PBEsol run on Cu (copper) [Fm-3m, #225], P adatom on the (111) surface, P in an hcp site at the A-type step (close-packed, square microfacet) of unreconstructed (557), terrace width 12.4 Å, 7.6 Å of step per P, coordinated to 1 terrace Cu and 2 step-edge Cu finished: height h above the ideal (unrelaxed) step edge = 1.49 Å, lateral position relative to the bulk-terminated step edge (lower-terrace side positive) = -0.76 Å, closest P-Cu contact = 2.18 Å
PBEsol run on Ru (ruthenium) [P63/mmc, #194], manganese as a solute on the (0001) face, unreconstructed vicinal (01-19) surface with alternating A and B steps, mean terrace width 10.5 Å, Mn substituting for an edge Ru atom of the close-packed B step (triangular microfacet), one Mn per 8.1 Å of step length finished: height h above the ideal (unrelaxed) step edge = -0.09 Å, lateral position relative to the bulk-terminated step edge (lower-terrace side positive) = -0.07 Å, closest Mn-Ru contact = 2.52 Å
PBEsol run on Pt (platinum) [Fm-3m, #225], iron as a solute on the (111) face, Fe_ad bound to the close-packed B-step with a triangular microfacet, one adatom per 8.3 Å step length, non-reconstructed (332) vicinal slab, 12.8 Å terraces finished: height h above the ideal (unrelaxed) step edge = -0.27 Å, lateral position relative to the bulk-terminated step edge (lower-terrace side positive) = 2.12 Å, closest Fe-Pt contact = 2.42 Å
PBEsol run on Ir (iridium) [Fm-3m, #225], N adatom on the (111) surface, N adsorbed in a threefold fcc hollow at the close-packed B step (triangular microfacet), coordinated to 2 edge and 1 terrace Ir, one adsorbate every 8.1 Å along the step, unreconstructed stepped (332) with 12.5 Å wide terraces finished: height h above the ideal (unrelaxed) step edge = 1.18 Å, lateral position relative to the bulk-terminated step edge (lower-terrace side positive) = -0.72 Å, closest N-Ir contact = 1.95 Å